{"compound": "Y3ScSb2", "space_group": "Ibam, no. 72", "method": "r2SCAN+rVV10", "μ_Sc [μ_B]": 0.25}
{"compound": "Rb3HgCl5", "space_group": "I4/mcm, no. 140", "method": "r2SCAN+rVV10", "m_e* [m_0]": 0.84}
{"compound": "Y2RhCuAl4", "space_group": "Amm2", "method": "DFT-r2SCAN", "n(Al 3p) per atom summed over filled states": 2.3, "mean energy of the filled aluminum 3p states measured from the Fermi level [eV]": -2.85}
{"compound": "CuIn2PuO8", "space_group": "P-1, no. 2", "method": "r2SCAN+U", "Cu–O nearest-neighbor distance [Å]": 1.83, "Pu–O nearest-neighbor distance [Å]": 1.83, "In–O nearest-neighbor distance [Å]": 2.11}